Computed values

a 6-atom Au cluster on α-cristobalite SiO2(101) with 4.9 F per nm² (lowest form found, unreacted with the surface) was studied in r2SCAN+rVV10 (remark: this method missed its lab check; the flat form isn't level), where its binding energy per atom against isolated adatoms (positive if bound) equals 1.94 eV, its energy to detach one atom as an isolated adatom equals 3.18 eV, its energy per atom relative to the bulk metal equals 1.53 eV, its binding energy per atom against free atoms (positive if bound) equals 2.29 eV, its energy to split into adsorbed clusters of 4 and 2 atoms equals 2.89 eV and its energy to split into adsorbed clusters of 3 and 3 atoms equals 4.13 eV.
a 5-atom Sn cluster on bare cubic TaN(100), distorted (lowest form found, unreacted with the surface) was studied in DFT (PBEsol) (remark: the same calculation in r2SCAN+rVV10 missed its lab check; a soft, vacancy-free slab, unlike the real crystal), where its binding energy per atom against isolated adatoms (positive if bound) equals 0.03 eV, its energy to detach one atom as an isolated adatom equals 0.02 eV and its energy to split into adsorbed clusters of 3 and 2 atoms equals 0.00 eV.
Within rev-vdW-DF2, Sb3 cluster on H-terminated Si(111) (one H per top Si atom) (lowest form found, unreacted with the surface) (remark: the same calculation in r2SCAN+rVV10 missed its lab check; rests on an intact structure that is metastable against reacting with the surface) is found to have a binding energy per atom against isolated adatoms (positive if bound) of 1.84 eV, an energy to detach one atom as an isolated adatom of 2.33 eV and a binding energy per atom against free atoms (positive if bound) of 2.03 eV.
the clean Ti-terminated TiN(111) surface with an adsorbed Cu_2 cluster (lowest form found, unreacted with the surface) was studied in DFT (PBEsol) (remark: the same calculation in r2SCAN+rVV10 missed its lab check; the program warned about an electronic state; the slab's magnetism may be an artefact), where its binding energy per atom against isolated adatoms (positive if bound) equals 0.11 eV, its energy to detach one atom as an isolated adatom equals 0.23 eV, its energy per atom relative to the bulk metal equals 0.12 eV and its binding energy per atom against free atoms (positive if bound) equals 3.96 eV.
Pd cluster with 2 atoms on Ru(0001) (lowest form found, unreacted with the surface) was studied in r2SCAN+rVV10 (remark: this method missed its lab check), where its binding energy per atom against isolated adatoms (positive if bound) equals 0.12 eV, its energy to detach one atom as an isolated adatom equals 0.23 eV and its binding energy per atom against free atoms (positive if bound) equals 4.22 eV.
Within rev-vdW-DF2, a 6-atom Ta cluster on hydroxylated α-Al2O3(0001), with 15.3 bridging OH per nm² (lowest form found, unreacted with the surface) (remark: the same calculation in r2SCAN+rVV10 missed its lab check; rests on an intact structure that is metastable against reacting with the surface) is found to have a binding energy per atom against isolated adatoms (positive if bound) of 3.98 eV, an energy to detach one atom as an isolated adatom of 5.12 eV, an energy per atom relative to the bulk metal of 2.81 eV, a binding energy per atom against free atoms (positive if bound) of 5.44 eV, an energy to split into adsorbed clusters of 4 and 2 atoms of 6.33 eV and an energy to split into adsorbed clusters of 3 and 3 atoms of 7.36 eV.